Simulation summary

Task: estimate the DFT-r2SCAN result for Ca2PdO4 (space group Pbam).
Answer: single-crystal elastic constant C44 64.4 GPa, single-crystal elastic constant C55 68.9 GPa and single-crystal elastic constant C66 63.5 GPa